DFT results

compound	space group	method	result
ZrTaAlC	P-6m2	DFT-r2SCAN	interband ε2 (3 eV) 12; interband ε2 (5 eV) 10
Hf6RhAl2	P-62m	DFT-r2SCAN	resistivity times mean free path along worst axis 27.9 ×10⁻¹⁶ Ω m²
Ra2ZnReO6	Fm-3m	DFT-HSE06	calculated least direct gap 1.27 eV
thallium hafnium bromide	R-3	DFT-HSE06	calculated band gap 4.06 eV
LaPtSbO6	P312	DFT-r2SCAN	elastic constant (C11) 254 GPa; elastic constant (C12) 142 GPa; elastic constant (C13) 108 GPa; elastic constant (C33) 171 GPa; elastic constant (C44) 60.1 GPa; elastic constant (C15) 17.9 GPa
Nb7Fe3B8	P6/mmm	DFT-r2SCAN	field gradient Vzz (Fe) -0.69 ×10²¹ V/m²; field gradient's asymmetry (Fe) 0.82
MoFe2B	Cmcm	DFT-r2SCAN	plasma frequency 2.16 eV; rms Fermi velocity 1.96 ×10⁵ m/s; resistivity times mean free path 22.1 ×10⁻¹⁶ Ω m²; lowest plasma frequency 1.90 eV; highest plasma frequency 2.40 eV; resistivity times mean free path along best axis 20.1 ×10⁻¹⁶ Ω m²
CsPrSiO4	P2_1/m	DFT-r2SCAN	field gradient Vzz (Cs) 7.75 ×10²¹ V/m²; field gradient's asymmetry (Cs) 0.13; quadrupole coupling size (Cs) 0.643 MHz; highest NQR line (Cs) 0.137 MHz; field gradient Vzz (Si) -1.86 ×10²¹ V/m²; field gradient's asymmetry (Si) 0.26